Simulation summary

HSE predicts that the Mg–H complex (Mg_Al–Hᵢ) in alpha-alumina (charge +2, spin 1, about C1 symmetry, nucleus: H with 1 O at 0.99 Å, part of the defect, 2.9 Å from the atom with the most spin) has an isotropic ¹H hyperfine coupling a of -0.28 MHz, an axial ¹H hyperfine coupling b (A∥ = a + 2b) of 2.29 MHz and a net spin on the atom (in its Voronoi cell) of 0.001 electrons. DD-PBE0 on HSE06 geometries gives interstitial F next to interstitial H in monoclinic ZrO2 in P21/c (charge +1, spin 1/2, about C1 symmetry, nucleus: H with 1 O at 0.97 Å and 1 Zr at 2.42 Å, part of the defect, 4.41 Å from the atom with the most spin) an isotropic ¹H hyperfine coupling a of 0.10 MHz, an axial ¹H hyperfine coupling b (A∥ = a + 2b) of 0.82 MHz and a net spin on the atom (in its Voronoi cell) of 0.000 electrons. r2SCAN on HSE06 geometries predicts that the Al–H complex (Al_Si–Hᵢ) in sinoite (disilicon dinitride oxide) (charge +1, spin 1/2, about C1 symmetry, nucleus: H with 1 N at 1.03 Å, part of the defect, 3.11 Å from the atom with the most spin) has an isotropic ¹H hyperfine coupling a of -0.40 MHz, an axial ¹H hyperfine coupling b (A∥ = a + 2b) of 1.38 MHz and a net spin on the atom (in its Voronoi cell) of 0.000 electrons. HSE gives a vacancy of O next to interstitial H in monoclinic HfO2 in P21/c (charge -2, spin 1/2, on the O site with 4 Hf at a mean 2.20 Å, about C1 symmetry, nucleus: H with 3 Hf at 1.96 to 2.49 Å and 1 O at 2.21 Å, part of the defect, 3.56 Å from the atom with the most spin) an isotropic ¹H hyperfine coupling a of 3.37 MHz, an axial ¹H hyperfine coupling b (A∥ = a + 2b) of 2.13 MHz, a net spin on the atom (in its Voronoi cell) of 0.015 electrons and a net s spin on the atom (in its PAW sphere) of 0.001 electrons. DD-PBE0 on HSE06 geometries predicts that interstitial H next to interstitial H in MgO in Fm-3m (charge +1, spin 1/2, about D2h symmetry, nucleus: H with 1 O at 1.11 Å, 1 H at 1.27 Å and 2 Mg at 1.91 Å, part of the defect, 1.11 Å from the atom with the most spin, mean of 2 alike) (remark: this charge is never the stable one) has an isotropic ¹H hyperfine coupling a of 118 MHz, an axial ¹H hyperfine coupling b (A∥ = a + 2b) of 44.4 MHz and a net spin on the atom (in its Voronoi cell) of 0.201 electrons. HSE gives B on Ge's site next to interstitial H in zinc-blende SiGe in F-43m (an ordered alloy, charge -1, spin 1/2, about C3v symmetry, nucleus: H with 1 B at 1.32 Å and 1 Si at 1.75 Å, part of the defect, 1.75 Å from the atom with the most spin) (remark: this charge is never the stable one; probably depends on the cell's size) an isotropic ¹H hyperfine coupling a of -29.4 MHz, an axial ¹H hyperfine coupling b (A∥ = a + 2b) of 13.9 MHz, a net spin on the atom (in its Voronoi cell) of 0.068 electrons, a net s spin on the atom (in its PAW sphere) of -0.007 electrons and a net p spin on the atom (in its PAW sphere) of 0.008 electrons. r2SCAN on HSE06 geometries predicts that the C–H complex (Cᵢ–Hᵢ) in 4H-silicon carbide (4H polytype, charge 0, spin 1/2, about Cs symmetry, nucleus: H with 1 C at 1.09 Å, part of the defect, 2.04 Å from the atom with the most spin) has an isotropic ¹H hyperfine coupling a of -7.19 MHz, an axial ¹H hyperfine coupling b (A∥ = a + 2b) of 3.63 MHz and a net spin on the atom (in its Voronoi cell) of 0.004 electrons. HSE gives the H–O complex (Hᵢ–Oᵢ) in alpha-quartz silica (charge 0, spin 1/2, about C1 symmetry, nucleus: H with 1 O at 0.98 Å, part of the defect, 0.98 Å from the atom with the most spin) an isotropic ¹H hyperfine coupling a of -50.8 MHz, an axial ¹H hyperfine coupling b (A∥ = a + 2b) of 35.7 MHz, a net spin on the atom (in its Voronoi cell) of 0.015 electrons, a net s spin on the atom (in its PAW sphere) of -0.012 electrons and a net p spin on the atom (in its PAW sphere) of 0.006 electrons. HSE predicts that a vacancy of N next to interstitial H in β-Si3N4 in P63/m (charge -3, spin 1/2, on the N site with 3 Si at a mean 1.74 Å, about Cs symmetry, nucleus: H with 1 Si at 1.57 Å, part of the defect, 1.57 Å from the atom with the most spin) has an isotropic ¹H hyperfine coupling a of -11.9 MHz, an axial ¹H hyperfine coupling b (A∥ = a + 2b) of 3.35 MHz, a net spin on the atom (in its Voronoi cell) of 0.015 electrons and a net s spin on the atom (in its PAW sphere) of -0.003 electrons.